Calculated properties

Pb3SnTe4 (P4/mmm), Sb substituting for Pb (site 2 of 2), 1 in 12 by DFT (PBEsol) → substitution energy 1.08 eV
CSi$_{3}$ (Pm, no. 6), Al replacing Si (site 9 of 9), on 1 of 18 sublattice sites by r2SCAN meta-GGA (remark: doubtful: it includes the strain energy of another functional's geometry) → substitution energy -0.91 eV
Mg$_{2}$SSe (R3m, no. 160), Sb replacing Mg (next to 3 S and 1 Se), on 1 of 14 sublattice sites by MACE-MPA-0 (machine-learned potential) → substitution energy 3.52 eV
alpha-molybdenum(IV) telluride, Fe replacing Mo, on 1 of 8 sublattice sites by DFT-LDA → substitution energy 1.54 eV